| formula | theory | remark | electronic reaction energy ΔE<sub>r</sub> [eV] | free energy of reaction, ΔG<sub>r</sub>, at 200 °C and a partial pressure of 1 bar for each gas [eV] | free energy of reaction, ΔG<sub>r</sub>, at 300 °C and a partial pressure of 1 bar for each gas [eV] | free energy of reaction, ΔG<sub>r</sub>, at 400 °C and a partial pressure of 1 bar for each gas [eV] |
|---|---|---|---|---|---|---|
| reaction Ir(CH2CHCH2)3(g) + 9 (CH3)2NNH2(g) → Ir(s) + 9 CH3NCH2(g) + 9 HCN(g) + 33/2 H2(g) | RPBE//rev-vdW-DF2 | this method missed its lab check, putting depositions too far uphill | 11.71 | -9.74 | -13.25 | -16.81 |
| Mo(C<sub>6</sub>H<sub>6</sub>)<sub>2</sub>/HCOOH process for Mo, Mo(C<sub>6</sub>H<sub>6</sub>)<sub>2</sub>(g) + 12 HCOOH(g) → Mo(s) + 24 CO(g) + 18 H<sub>2</sub>(g) | rev-vdW-DF2 | this method missed its lab check, putting depositions too far uphill | 28.21 | 3.94 | -0.13 | -4.22 |